{"formula": "beta-tungsten oxide (W10O29)", "xc": "BEEF-vdW", "μ_spin(W) [μ_B]": 0.00}
{"formula": "monoclinic W18O49", "xc": "MS2", "μ_spin(W) [μ_B]": 0.00}